amorphous Ga₂O₃, O vacancy with one H 2.1 Å away (charge 0; as H on metal; the missing O was bonded to 2 Ga; the metals nearest to the vacant site are Ga at 1.2 Å, Ga at 2.2 Å, Ga at 3.2 Å, Ga at 3.5 Å and Ga at 3.5 Å) | r²SCAN (remark: not checked against measurements; a learned potential made the glass; this form is never the stable one in HSE06) | standard deviation of the whole ESR pattern from In, Ga and H hyperfine splittings 61.2 mT | standard deviation of the whole ESR pattern from In, Ga and H hyperfine splittings (without the nucleus that adds most) 11.1 mT | participation ratio of the spin (as a share of a cell of about 180 atoms) 0.025
amorphous In-Ga-Zn oxide (In:Ga:Zn = 1:4:1), O vacancy (charge +1; the missing O was bonded to 2 Ga and 1 Zn; nearest metals Ga at 1.7 Å, Zn at 1.7 Å, Ga at 2.9 Å, Ga at 3.1 Å and Ga at 3.3 Å) | LAK on r2SCAN geometries (remark: not checked against measurements; a learned potential made the glass; this form is never the stable one in HSE06) | standard deviation of the whole ESR pattern from In, Ga and H hyperfine splittings 98.5 mT | standard deviation of the whole ESR pattern from In, Ga and H hyperfine splittings (without the nucleus that adds most) 6.3 mT | participation ratio of the spin (as a share of a cell of about 170 atoms) 0.034
amorphous In-Ga-Zn oxide (In:Ga:Zn = 1:1:4), O vacancy with one H 2.3 Å away (charge 0; as H on metal; the missing O was bonded to 1 In and 3 Zn; the metals nearest to the vacant site are Zn at 1.7 Å, Zn at 1.8 Å, Zn at 1.8 Å, In at 2.3 Å and Ga at 3.6 Å) | LAK on r2SCAN geometries (remark: not checked against measurements; a learned potential made the glass; it may ionize in a larger cell; this form is never the stable one in HSE06) | standard deviation of the whole ESR pattern from In, Ga and H hyperfine splittings 11.3 mT | standard deviation of the whole ESR pattern from In, Ga and H hyperfine splittings (without the nucleus that adds most) 4.7 mT | participation ratio of the spin (as a share of a cell of about 160 atoms) 0.072
In-Ga-Zn oxide (amorphous, 1:1:2 metal atomic ratio), O vacancy (charge +1; the missing O was bonded to 2 Ga and 1 Zn; nearest metals Ga at 1.9 Å, Zn at 2.3 Å, Ga at 2.4 Å, Zn at 3.1 Å and Ga at 3.5 Å) | r²SCAN (remark: not checked against measurements; a learned potential made the glass; this form is never the stable one in HSE06) | standard deviation of the whole ESR pattern from In, Ga and H hyperfine splittings 78.3 mT | standard deviation of the whole ESR pattern from In, Ga and H hyperfine splittings (without the nucleus that adds most) 8.2 mT | participation ratio of the spin (as a share of a cell of about 160 atoms) 0.046
a-InZnO (In:Zn = 5:1), O vacancy with one H 2.6 Å away (charge 0; as H on metal; the missing O was bonded to 3 In; the metals nearest to the vacant site are In at 2.0 Å, In at 2.1 Å, In at 2.3 Å, Zn at 3.3 Å and Zn at 3.3 Å) | r²SCAN (remark: not checked against measurements; a learned potential made the glass; it may ionize in a larger cell; this form is never the stable one in HSE06) | standard deviation of the whole ESR pattern from In, Ga and H hyperfine splittings 348.4 mT | standard deviation of the whole ESR pattern from In, Ga and H hyperfine splittings (without the nucleus that adds most) 49.5 mT | participation ratio of the spin (as a share of a cell of about 170 atoms) 0.053
amorphous Ga-Zn oxide (Ga:Zn = 5:1), O vacancy holding one H (charge 0; as H on metal; the missing O was bonded to 3 Ga; nearest metals Ga at 2.0 Å, Ga at 2.0 Å, Ga at 2.1 Å, Ga at 3.2 Å and Ga at 3.4 Å) | r²SCAN (remark: not checked against measurements; a learned potential made the glass; it may ionize in a larger cell; this form is never the stable one in HSE06) | standard deviation of the whole ESR pattern from In, Ga and H hyperfine splittings 166.6 mT | standard deviation of the whole ESR pattern from In, Ga and H hyperfine splittings (without the nucleus that adds most) 15.6 mT | participation ratio of the spin (as a share of a cell of about 170 atoms) 0.023
a-InGaO (In:Ga = 1:5), O vacancy holding one H (charge 0; with one electron trapped on metals) | LAK on r2SCAN geometries (remark: not checked against measurements; a learned potential made the glass; such forms are almost never the stable ones; some sites may ionize in a larger cell; some sites aren't minima in HSE06; some sites have a separate and much higher structure than the next lower charge's) | standard deviation of the whole ESR pattern from In, Ga and H hyperfine splittings (mean over 25 sites) 231.8 mT | standard deviation of the whole ESR pattern from In, Ga and H hyperfine splittings (lowest of 25 sites) 74.6 mT | standard deviation of the whole ESR pattern from In, Ga and H hyperfine splittings (highest of 25 sites) 676.6 mT | scatter (1σ) of the standard deviation of the whole ESR pattern from In, Ga and H hyperfine splittings (over 25 sites) 169.4 mT
reduced-density amorphous InGaZnO₄ (ρ = 5.53 g cm⁻³), O vacancy holding one H (charge 0; as H on metal; the missing O was bonded to 1 Ga and 2 Zn; nearest metals Zn at 1.6 Å, Zn at 1.8 Å, Ga at 2.2 Å, Zn at 3.3 Å and Ga at 3.3 Å) | LAK on r2SCAN geometries (remark: not checked against measurements; a learned potential made the glass; this form is never the stable one in HSE06) | standard deviation of the whole ESR pattern from In, Ga and H hyperfine splittings 137.7 mT | standard deviation of the whole ESR pattern from In, Ga and H hyperfine splittings (without the nucleus that adds most) 6.0 mT | participation ratio of the spin (as a share of a cell of about 170 atoms) 0.026
a-InGaO (In:Ga = 1:1), O vacancy with one H 3.4 Å away (charge 0; as H on metal; the missing O was bonded to 3 In and 1 Ga; the metals nearest to the vacant site are In at 1.6 Å, Ga at 2.2 Å, In at 2.3 Å, In at 3.3 Å and Ga at 3.6 Å) | HSE06 on r2SCAN geometries (remark: not checked against measurements; a learned potential made the glass; this form is never the stable one in HSE06) | standard deviation of the whole ESR pattern from In, Ga and H hyperfine splittings 358.3 mT | standard deviation of the whole ESR pattern from In, Ga and H hyperfine splittings (without the nucleus that adds most) 79.9 mT | participation ratio of the spin (as a share of a cell of about 180 atoms) 0.035
In-Ga-Zn oxide (amorphous, 4:1:1 metal atomic ratio), O vacancy with one H 3.5 Å away (charge 0; as H on metal; the missing O was bonded to 2 In, 1 Ga and 1 Zn; the metals nearest to the vacant site are Zn at 1.9 Å, In at 1.9 Å, Zn at 2.7 Å, In at 2.7 Å and In at 3.5 Å) | r²SCAN (remark: not checked against measurements; a learned potential made the glass; it may ionize in a larger cell; this form is never the stable one in HSE06) | standard deviation of the whole ESR pattern from In, Ga and H hyperfine splittings 155.1 mT | standard deviation of the whole ESR pattern from In, Ga and H hyperfine splittings (without the nucleus that adds most) 15.8 mT | participation ratio of the spin (as a share of a cell of about 170 atoms) 0.060